Calculated properties

Task: estimate the HSE06 result for a Si dangling bond (backed by three N) near the interface of Si3N4 on the polar faces of Al0.25Ga0.75N (1.0 Å into the amorphous Si3N4 from interface 2, the N face, (000-1), of Al0.25Ga0.75N against Si3N4) (remark: one site in one model; this method missed its lab check).
Answer: U_eff (q = 0) 0.21 eV

Task: estimate the HISS result for interstitial O2 in an amorphous In–Ga–Zn oxide with atomic ratio In:Ga:Zn = 1:3:2 (next to a void, where at charge 0 it settles as molecular O2 in the triplet state, both O atoms lacking bonds to metal cations) (remark: a learned potential made the glass; not checked against measurements, and a related check on crystals missed; one site in one model).
Answer: effective correlation energy U 1.24 eV

Task: estimate the DD-PBE0 result for N occupying the oxygen site in a-InGaZnO4 (former O site (originally 3 × Zn at 1.92/1.95/2.22 Å, 1 × In at 2.09 Å)) (remark: a learned potential made the glass; not checked against measurements, and a related check on crystals missed; a single hole may be bound too weakly; one site in one model).
Answer: effective correlation energy U 0.45 eV

Q: What does HSE06 give for a threefold-coordinated C atom with one dangling bond and three Si neighbours, near the interface between SiO2 and 4H-SiC(11-20) (interface 1, depth 0.9 Å on the 4H-SiC side) (remark: one site in one model; this method failed its lab check)?
A: The U_eff (q = 0) is 2.02 eV.